DFT results

formula  space group  case  functional  remark  calculated band gap [eV]  measured
monoclinic Hf3PtSi4  Pm  in the unit cell of Ti3PtSi4  DFT-PBEsol  -  0.0  -
tetragonal Ba3ZrSn2O9  P4/mmm  under biaxial strain of +1.2% in the (001) plane  DFT-PBE  -  1.1  -
gamma-silicon nitride  Fd-3m  -  HSE06@PBE  -  4.7  band gap 5.05 eV (γ, spinel, direct)
trigonal TiSiC2  P3m1  +1% [0001] uniaxial strain, lateral dimensions fixed  DFT-PBE  -  1.1  -
berndtite (tin disulfide)  P-3m1  under biaxial strain of +1% in the (0001) plane  HSE06@PBE  -  1.9  unstrained SnS2 (P-3m1): band gap 2.28 eV (single crystal, 300 K, indirect, XPS and IPES)
rhombohedral Sr2BN2Cl  R-3m  -  HSE06@PBE  -  3.6  -
Pb2SnTiSe6  Pmm2  -  HSEsol  -  0.0  -
orthorhombic CuAgCr2Ti2S8  Imm2  -  DFT-r2SCAN  -  0.0  -
HfTiAs2Br2  -  freestanding sheet, ε_biax = +1% in plane  DFT-HSE06  -  2.1  -
hexagonal ZnIn2SiO6  P-6m2  -  HSEsol  -  0.5  -
4H-SiC  P63mc  -  DFT (LDA)  -  2.2  band gap 3.2 eV (4H, indirect)
InGaBN3  Cm  -  DFT-PBEsol  -  1.2  -
defect chalcopyrite zinc thiogallate  I-4  uniaxial [100] strain of -0.5%  HSE06@PBE  -  3.5  -
tetragonal ScPb2AsO6  P4/mmm  in the unit cell of LuPb2AsO6  DFT-PBEsol  -  0.0  -
Ca2ZrSnO6  I4/m  -  DFT-PBE  -  4.1  -
Ga2TeS  Ima2  -  DFT-PBE  doubtful: the gap is so narrow that the bands may be crossed or inverted  0.1  -